Calculated properties

Calculations on silicon (100) surface, initially bare with p(2×2) buckled dimers, after adsorption of 6.8 × 10¹⁴ HBr molecules/cm² (surface area of 1.18 nm² per cell) with r2SCAN+rVV10 (remark: a rebuilt layer, which a real surface needn't reach; from a provisional projection) yield a mean ICOHP of the intact back bonds to Si after the modification (surface Si bonded to 1 H of the added atoms) of -5.45 eV.